DFT results

We ran r2SCAN on Ga2AlAsSe3 (1-10) (P1, #1) (remark: may be polar) and found that its γ_surf is 0.59 J/m2.

When chalcopyrite CdGeAs2 (I-42d) is calculated with HSE06, the calculated min. direct gap is 0.52 eV. When it is measured, the band gap is 0.55 eV (chalcopyrite).

We ran r2SCAN on Nd3IO7 (110) (C222_1, #20) (remark: perhaps lowered by a distortion) and found that its γ_surf is 0.71 J/m2.

When tetragonal thallium indium ditelluride is calculated with a search for surface states (r2SCAN+rVV10) (remark: may differ on a face or cut of like energy), the calculated energy depth to which empty surface states extend into the bandgap is 0.00 eV, the calculated band gap narrowing due to occupied surface states is 0.00 eV and the calculated total extent of surface states into the band gap is 0.00 eV.

When ZnBe2S3 (Cc, #9) is calculated with HSE06, the calculated min. direct gap is 4.34 eV.

We ran HSE06+D3 on a neutral S vacancy in BiS2 (C2/m) (S-rich) and found that its formation energy E_f is 0.85 eV.

We ran r2SCAN+rVV10 on the (100) surface of rock-salt LaS (Fm-3m) and found that its work function Φ is 2.13 eV. In experiments on LaS (phase not stated), the work function is 4.15 eV (1700 K, thermionic emission).

When La2SiO4(CN2) (P2_1/c, #14) is calculated with HSE06, the calculated energy band gap is 5.52 eV.